crystal, symmetry, method, result
SiP, No. 12, r2SCAN+rVV10, out-of-plane distance between a layer's outermost nuclei 4.69 angstrom; bulk interlayer spacing 6.88 angstrom; minimum interlayer atom–atom distance 3.67 angstrom
scandium niobium sulfide (ScNbS4), No. 12, r2SCAN+rVV10, out-of-plane distance between a layer's outermost nuclei 2.87 angstrom; lattice strain on going from bulk to free-standing monolayer 0.0 %; bulk interlayer spacing 5.75 angstrom; minimum interlayer atom–atom distance 3.51 angstrom
LaHCl2, No. 160, r2SCAN+rVV10, out-of-plane distance between a layer's outermost nuclei 3.56 angstrom; lattice strain on going from bulk to free-standing monolayer 0.0 %; bulk interlayer spacing 6.41 angstrom; minimum interlayer atom–atom distance 3.69 angstrom
SrCaCuZn, R3m, r2SCAN+rVV10, out-of-plane distance between a layer's outermost nuclei 3.84 angstrom; lattice strain on going from bulk to free-standing monolayer 0.5 %; bulk interlayer spacing 7.50 angstrom; minimum interlayer atom–atom distance 4.32 angstrom
cadmium chloride (CdCl2), No. 164, r2SCAN+rVV10, out-of-plane distance between a layer's outermost nuclei 2.89 angstrom; lattice strain on going from bulk to free-standing monolayer -0.2 %; bulk interlayer spacing 5.83 angstrom; minimum interlayer atom–atom distance 3.69 angstrom
Sr2RhIrGe2, Ibam, r2SCAN+rVV10, out-of-plane distance between a layer's outermost nuclei 5.12 angstrom; lattice strain on going from bulk to free-standing monolayer 0.0 %; bulk interlayer spacing 8.49 angstrom; minimum interlayer atom–atom distance 4.39 angstrom
cobalt oxide (CoO2), No. 12, r2SCAN+U+rVV10, out-of-plane distance between a layer's outermost nuclei 1.87 angstrom; lattice strain on going from bulk to free-standing monolayer -0.2 %; bulk interlayer spacing 4.37 angstrom; minimum interlayer atom–atom distance 2.96 angstrom
intermetallic BaNiCu, No. 11, r2SCAN+rVV10, out-of-plane distance between a layer's outermost nuclei 4.83 angstrom; bulk interlayer spacing 8.94 angstrom; minimum interlayer atom–atom distance 5.01 angstrom
C6H14Ge3N2O6, P21212, r2SCAN+rVV10, out-of-plane distance between a layer's outermost nuclei 15.66 angstrom; bulk interlayer spacing 14.63 angstrom; minimum interlayer atom–atom distance 2.28 angstrom
GeSi2H, No. 164, r2SCAN+rVV10, out-of-plane distance between a layer's outermost nuclei 10.16 angstrom; lattice strain on going from bulk to free-standing monolayer 0.0 %; bulk interlayer spacing 11.33 angstrom; minimum interlayer atom–atom distance 2.54 angstrom
MnS5F, No. 1, r2SCAN+rVV10, out-of-plane distance between a layer's outermost nuclei 5.30 angstrom; bulk interlayer spacing 7.65 angstrom; minimum interlayer atom–atom distance 3.55 angstrom
Ba(PF6)2, No. 115, r2SCAN+rVV10, out-of-plane distance between a layer's outermost nuclei 7.23 angstrom; lattice strain on going from bulk to free-standing monolayer -5.4 %; bulk interlayer spacing 6.43 angstrom; minimum interlayer atom–atom distance 2.80 angstrom